DFT results

gaseous GeCl3(OSiH3)⁻, doublet, anion of: trichloro(siloxy)germane by ωB97X-D3(BJ) => widest Cl–Ge–O angle 101 °